Computed values

formula & system & theory & remark & result \\
\hline
Al in place of one Ti atom 2.8 Å below the Si/Ti-terminated C54-TiSi2(131) surface & axes a < b < c & rev-vdW-DF2 & this method missed its lab check on pure metals & energy to replace one titanium atom with aluminum using the elemental solids as reservoirs 2.86 eV; segregation energy E_seg with respect to the same type of site at a depth of 4.6 Å (negative if this site is favoured) 0.17 eV \\
single W-for-Ni substitution 3.3 Å under the mixed Ni–Si termination of NiSi(010) & axes b < a < c & RPBE on rescaled rev-vdW-DF2 geometries & the same calculation in rev-vdW-DF2 missed its lab check on pure metals & W-on-Ni substitutional formation energy E_form with chemical potentials from the elemental solids (Ni ferromagnetic) 1.92 eV; segregation energy E_seg with respect to the same type of site at a depth of 5.0 Å (negative if this site is favoured) -0.14 eV \\
single Ru dopant replacing a host atom 1.8 Å under the Cu(100) surface & - & RPBE on rescaled rev-vdW-DF2 geometries & the same calculation in rev-vdW-DF2 missed its lab check on pure metals & energy to replace one copper atom with ruthenium using the elemental solids as reservoirs 0.99 eV; segregation energy E_seg with respect to the same type of site at a depth of 5.4 Å (negative if this site is favoured) 0.06 eV \\
stepped Mo(321) with one Mo atom at a depth of 4.0 Å replaced by Ru & - & BEEF-vdW on rescaled rev-vdW-DF2 geometries & the same calculation in rev-vdW-DF2 missed its lab check on pure metals & energy to replace one molybdenum atom with ruthenium using the elemental solids as reservoirs 0.50 eV \\
Ti in place of one Al atom 5.3 Å below the Al-terminated Al3Ta(110) surface & - & rev-vdW-DF2 & this method missed its lab check on pure metals & energy to replace one aluminum atom with titanium using the elemental solids as reservoirs 0.60 eV \\
N_Ni defect 4.3 Å beneath the Al-terminated (100) surface of NiAl & N relaxes off the site & BEEF-vdW on rescaled rev-vdW-DF2 geometries & the same calculation in rev-vdW-DF2 missed its lab check on pure metals; the clean slab may be magnetic & E_f(N_Ni) vs. NH3(g) − 3/2 H2(g) and FM solid Ni 2.44 eV \\
single Zn dopant replacing a host atom 2.3 Å under the Pd(111) surface & - & r2SCAN+rVV10 on rescaled rev-vdW-DF2 geometries & the same calculation in rev-vdW-DF2 missed its lab check on pure metals & energy to replace one palladium atom with zinc using the elemental solids as reservoirs -1.69 eV; segregation energy E_seg with respect to the same type of site at a depth of 4.5 Å (negative if this site is favoured) -0.10 eV \\
substitutional S on one Si site 0.4 Å below the Si-terminated TaSi2(10-12) surface & - & r2SCAN+rVV10 on rescaled rev-vdW-DF2 geometries & the same calculation in rev-vdW-DF2 missed its lab check on pure metals & formation energy of substitutional S on the Si site relative to H2S(g) − H2(g) and Si(s) -1.23 eV; segregation energy E_seg with respect to the same type of site at a depth of 4.2 Å (negative if this site is favoured) -2.00 eV \\
single As dopant replacing a host atom 3.8 Å under the Ir(100) surface & - & BEEF-vdW on rescaled rev-vdW-DF2 geometries & the same calculation in rev-vdW-DF2 missed its lab check on pure metals; the real surface reconstructs, unlike this one & E_subst for As replacing Ir, with μ(As) = E(AsH3, gas) − (3/2)E(H2, gas) and μ(Ir) = E(solid Ir) per atom 0.76 eV \\
Ni substituting for one Si atom at a depth of 4.4 Å in Si-terminated tetragonal MoSi2(112) & - & RPBE on rescaled rev-vdW-DF2 geometries & the same calculation in rev-vdW-DF2 missed its lab check on pure metals & substitutional formation energy referenced to ferromagnetic solid Ni and to solid Si 1.71 eV \\
I in place of one Ru atom 0.7 Å below the Ru(10-10) surface & I relaxes off the site & r2SCAN+rVV10 on rescaled rev-vdW-DF2 geometries & the same calculation in rev-vdW-DF2 missed its lab check on pure metals & ΔE for host + HI(g) → host with I replacing one Ru + ½ H2(g) + Ru(s) -1.63 eV; segregation energy E_seg with respect to the same type of site at a depth of 4.6 Å (negative if this site is favoured) -5.59 eV \\
single Ti dopant replacing a host atom 4.3 Å under the Rh(111) surface & - & RPBE on rescaled rev-vdW-DF2 geometries & the same calculation in rev-vdW-DF2 missed its lab check on pure metals & energy to replace one rhodium atom with titanium using the elemental solids as reservoirs -2.32 eV \\
substitutional Ir on the Ta site in amorphous TaB2 & mean over sites & PBEsol on r2SCAN geometries & not checked against measurements; a learned potential made the glass & substitutional formation energy referenced to bulk Ir and bulk Ta 1.70 eV \\
Ti in place of one Ru atom 4.2 Å below the Al/Ru-terminated RuAl(110) surface & - & RPBE on rescaled rev-vdW-DF2 geometries & the same calculation in rev-vdW-DF2 missed its lab check on pure metals & energy to replace one ruthenium atom with titanium using the elemental solids as reservoirs -0.05 eV \\
single Ga-for-Al substitution 4.3 Å under the mixed Al–Rh termination of RhAl(110) & - & RPBE on rescaled rev-vdW-DF2 geometries & the same calculation in rev-vdW-DF2 missed its lab check on pure metals & E_subst for Ga replacing Al, with μ(Ga) = E(GaH3, gas) − (3/2)E(H2, gas) and μ(Al) = E(solid Al) per atom -0.30 eV \\
As in place of one N atom in the top plane of the N-terminated ε-TaN(10-11) surface & As relaxes off the site & BEEF-vdW on rescaled rev-vdW-DF2 geometries & the same calculation in rev-vdW-DF2 missed its lab check on pure metals; metastable, as the impurity lies lower away from the site & substitution energy (As taken from gaseous AsH3 minus 3/2 H2, N returned to gaseous NH3 minus 3/2 H2) -0.50 eV; segregation energy E_seg with respect to the same type of site at a depth of 4.8 Å (negative if this site is favoured) -4.97 eV \\
substitutional H on one Si site 1.5 Å below the Si-terminated CoSi2(111) surface & H sits at the side of the vacancy, whose formation is included & r2SCAN+rVV10 on rescaled rev-vdW-DF2 geometries & the same calculation in rev-vdW-DF2 missed its lab check on pure metals; the thin clean slab is slightly more stable with its upper planes slid; metastable, as the impurity lies lower away from the site & substitution energy (H taken from gaseous ½ H2, Si returned to solid Si) 2.41 eV; segregation energy E_seg with respect to the same type of site at a depth of 6.1 Å (negative if this site is favoured) 0.08 eV \\
substitutional F on one Si site 5.3 Å below the Si-terminated ZrSi2(021) surface & axes c < a < b & BEEF-vdW on rescaled rev-vdW-DF2 geometries & the same calculation in rev-vdW-DF2 missed its lab check on pure metals & ΔE for host + HF(g) → host with F replacing one Si + ½ H2(g) + Si(s) 1.72 eV \\
substitutional Mo on one Si site 3.0 Å below the Si-terminated NiSi2(111) surface & Mo relaxes off the site & BEEF-vdW on rescaled rev-vdW-DF2 geometries & the same calculation in rev-vdW-DF2 missed its lab check on pure metals & energy to replace one silicon atom with molybdenum using the elemental solids as reservoirs 0.70 eV; segregation energy E_seg with respect to the same type of site at a depth of 4.6 Å (negative if this site is favoured) 0.11 eV \\
one titanium atom incorporated on the cobalt sublattice of CoAl at 0.2 Å below the Al/Co-terminated (110) face & - & rev-vdW-DF2 & this method missed its lab check on pure metals & Ti-on-Co substitutional formation energy E_form with chemical potentials from the elemental solids (Co ferromagnetic) 0.54 eV; segregation energy E_seg with respect to the same type of site at a depth of 4.1 Å (negative if this site is favoured) -1.11 eV \\
substitutional Cu on the Ta site in amorphous Ni50Ta50 & mean over sites & PBEsol on r2SCAN geometries & not checked against measurements; a learned potential made the glass; only 2 sites gave a value & substitutional formation energy referenced to bulk Cu and bulk Ta 0.12 eV \\
single N-for-Si substitution 5.0 Å under the mixed Si–Ti termination of TiSi(210) & axes b < c < a & BEEF-vdW on rescaled rev-vdW-DF2 geometries & the same calculation in rev-vdW-DF2 missed its lab check on pure metals & E_subst for N replacing Si, with μ(N) = E(NH3, gas) − (3/2)E(H2, gas) and μ(Si) = E(solid Si) per atom 1.61 eV \\
Ge_Nb defect 4.1 Å beneath the Si-terminated (10-12) surface of NbSi2 & - & rev-vdW-DF2 & this method missed its lab check on pure metals & energy to replace one niobium atom with germanium using the elemental solids as reservoirs 4.28 eV \\
Ni in place of one Al atom 2.5 Å below the Al/Sc-terminated Al3Sc(111) surface & - & rev-vdW-DF2 & this method missed its lab check on pure metals & substitutional formation energy referenced to ferromagnetic solid Ni and to solid Al 0.23 eV; segregation energy E_seg with respect to the same type of site at a depth of 4.9 Å (negative if this site is favoured) 0.20 eV \\
Pt in place of one Si atom 2.7 Å below the Si-terminated IrSi(011) surface & axes b < a < c & BEEF-vdW on rescaled rev-vdW-DF2 geometries & the same calculation in rev-vdW-DF2 missed its lab check on pure metals & energy to replace one silicon atom with platinum using the elemental solids as reservoirs 2.99 eV \\
In in place of one Al atom 4.7 Å below the Al-terminated θ-CuAl2(001) surface & - & BEEF-vdW on rescaled rev-vdW-DF2 geometries & the same calculation in rev-vdW-DF2 missed its lab check on pure metals & E_subst for In replacing Al, with μ(In) = E(InH3, gas) − (3/2)E(H2, gas) and μ(Al) = E(solid Al) per atom -1.27 eV \\
substitutional Sn on one Al site 4.0 Å below the Al-terminated Al3Ti(110) surface & - & rev-vdW-DF2 & this method missed its lab check on pure metals & substitution energy E_sub (Sn from solid α-Sn, Al to solid Al) 0.54 eV \\
Ag_Ru defect 4.2 Å beneath the CsCl-type RuSi(110) surface with mixed Ru/Si termination & - & r2SCAN+rVV10 on rescaled rev-vdW-DF2 geometries & the same calculation in rev-vdW-DF2 missed its lab check on pure metals; run without spin, though it may be magnetic & energy to replace one ruthenium atom with silver using the elemental solids as reservoirs 3.58 eV \\